Computed values

According to DFT-r2SCAN, the Σ7 (111) twist grain boundary in diamond-cubic Ge (remark: may depend on the cell's size) has a shortest Ge-Ge distance of 2.38 Å.